DFT results

According to r²SCAN, a Si dangling bond back-bonded to three O atoms near the Si(111)/SiO2 interface, model 2 (1.2 Å into the amorphous SiO2 from interface 1, total charge 0, reaction: Si• + H2 → Si-H + H) (remark: one path at one site in one model; the same calculation in HSE06 missed its lab check) has an IS energy referenced to the separated reactants, neutral dangling bond and gas-phase H2 of 0.01 eV, a transition-state energy relative to the isolated neutral dangling bond and gas-phase H2 of 0.43 eV, a final-state energy on the reaction path, measured from the unreacted neutral dangling bond and isolated H2 of 0.35 eV and a reaction energy from isolated reactants to isolated products of 0.43 eV.
According to HISS, the polar-face SiO2/4H-SiC interface with a hollow-site C adatom dangling bond backed by three Si (model 3) (0.5 Å into the amorphous SiO2 from interface 1, the Si face, (0001), of 4H-SiC against SiO2, total charge 0, reaction: C• + H2 → C-H + H) (remark: one path at one site in one model; the reactants have a lower arrangement; the same calculation in HSE06 missed its lab check) has an IS energy referenced to the separated reactants, neutral dangling bond and gas-phase H2 of 0.36 eV.